Simulation summary

Sc substituting for Al at the coincidence interface of Al3Sc(111) with Ti-terminated TiN(111), one antisite atom per 0.87 nm², matched at 1:4 surface cells, rotated by 0°, TiN strained by -3.4% and -3.4% / r2SCAN (remark: not checked against measurements; an idealized interface, with no sites tried inside the TiN; the conductor would break within itself first) / antisite free-surface segregation energy, Al3Sc fracture surface vs bulk Al3Sc substitutional site (negative if favourable): -0.68 eV
Cl substituting for Sc at the coincidence interface of Al3Sc(111) with Ta-terminated WC-type TaN(0001), one solute atom per 0.87 nm², matched at 1:4 surface cells, rotated by 0°, TaN strained by -1.6% and -1.6% / r2SCAN (remark: not checked against measurements; an idealized interface, with no sites tried inside the TaN; the host has moments that may be an artifact; the conductor would break within itself first) / substitutional-solute segregation energy to the Al3Sc fracture surface from bulk Al3Sc (negative for favorable segregation): -3.29 eV